1. GeTiTe₃, phosphorus-on-tellurium substitution (P_Te) in a sheet, sublattice concentration 1/24: DFT-LDA (remark: doubtful) work function Φ 4.8 eV
2. (100)-oriented Mg₃La₂Co₂ surface (C2/m), 5.0 Å slab: DFT (PBEsol) work function Φ 2.8 eV
3. LaZn2GaAl, (100) film, about 10 Å thick ({100} on the underlying tetragonal axes): HSE06 hybrid DFT work function Φ 3.9 eV
4. Fe6PtPdNi2 (P4mm), (110) surface, 3.7 Å film: HSEsol work function Φ 4.6 eV
5. (110)-oriented MgY₅Sc₄ surface (P4/mmm), 7.3 Å slab: HISS work function Φ 2.8 eV
6. (100)-oriented Hf₂TiSi₂ surface (P4/mbm), 10.1 Å slab: DFT (PBEsol) work function Φ 3.8 eV
7. Y2GaTe (Cmcm), (001) surface, 8.2 Å film: r2SCAN meta-GGA work function Φ 3.2 eV
8. (110)-oriented Y₂NiIn surface (P4/mmm), 12.0 Å slab: MGGAC work function Φ 3.5 eV
9. (101̄0)-oriented MgSc₄PtCu₂ surface (R3̄m), 4.0 Å slab: HSE06 hybrid DFT work function Φ 3.1 eV
10. (101̄0)-oriented Hf₆Sb₂As surface (P6̄2m), 19.4 Å slab: DFT (PBEsol) work function Φ 4.0 eV
11. Pt₂NiCu₃, film, in (001) orientation,, thickness: approx. 11 Å, indexing: ordered cell, substitution: Co for outermost Cu: HSE06 hybrid DFT (remark: doubtful) work function Φ 4.9 eV
12. (101)-oriented Hf₃Mn₂Fe surface (P4/mmm), 11.8 Å slab: vdW-DF2 work function Φ 3.8 eV
13. MnAu2Zn (Fm-3m), (110) surface, 6.6 Å film: HSE06 hybrid DFT (remark: doubtful) work function Φ 4.5 eV
14. (100)-oriented Sc₂ZrIn surface (I4̄m2), 8.7 Å slab: SCAN+rVV10 work function Φ 3.6 eV
15. MoIr3Al2 (P4/mmm), (110) surface, 6.1 Å film: r2SCAN meta-GGA work function Φ 4.9 eV
16. (110)-oriented Hf₄PdCu surface (P4/mmm), 6.7 Å slab: HSE06 hybrid DFT work function Φ 3.8 eV
17. (101̄0)-oriented La₃Pt₂NiIn₃ surface (P6̄2m), 6.6 Å slab: DFT (PBEsol) work function Φ 2.8 eV
18. (110)-oriented NbRhCoGa surface (F4̄3m), 4.3 Å slab: r2SCAN meta-GGA work function Φ 4.4 eV
19. (010)-oriented Ta₂W₄Mo surface (Cm), 4.5 Å slab: r2SCAN meta-GGA work function Φ 4.6 eV
20. Ca₂MgRh₃, film, in (101̄0) orientation,, approximately 10 Å thick, indexed in the unit cell of the ordered structure: r2SCAN meta-GGA work function Φ 2.9 eV
21. (100)-oriented Pd₂Ge₃ surface (Pnma), 8.4 Å slab: rev-vdW-DF2 work function Φ 4.9 eV
22. (112̄0)-oriented Ru₂PtNiAl₄ surface (R3̄m), 4.2 Å slab: DFT (PBEsol) work function Φ 4.9 eV
23. (0001)-oriented ScAl₂Si₂ surface (P3̄m1), 6.2 Å slab: DFT (PBEsol) work function Φ 4.3 eV
24. MgHf2Ni2, (100) film, about 7 Å thick (on the ordered crystal's own axes), with Sc for the outermost Hf: OFR2 work function Φ 3.6 eV